| crystal | space group | method | result |
|---|---|---|---|
| Na16O7 | Fm-3m | r2SCAN meta-GGA | average volume per atom 15.2 Å³/atom |
| AcZnSnH | P3m1 | r2SCAN meta-GGA | formation enthalpy -0.70 eV/atom |
| SrZrN2 | R-3m | r²SCAN, on the structure from r²SCAN+rVV10, of the electrons alone, at long wavelengths | refractive index from the r2SCAN meta-GGA 3.018; Δn (r2SCAN) 0.205 |
| CaMg2Cd2 | P4/mbm | r²SCAN, for the best-conducting or the mean polarisation | first plasmon energy Ep (best-conducting or mean polarisation) 9.48 eV |
| Na8PdBi7Sb2 | Pmma | r²SCAN+rVV10 | average volume per atom 26.7 Å³/atom |
| CsBr2Cl | P4/nmm | r²SCAN+rVV10 | formation enthalpy -1.16 eV/atom |
| RbAu2 | Pmma | r²SCAN+rVV10 | mass density 9.79 g/cm³; E_coh 3.00 eV/atom; density of states at the Fermi level 0.29 per eV per atom |
| Li3NHBr | R3m | r2SCAN meta-GGA | average volume per atom 12.2 Å³/atom |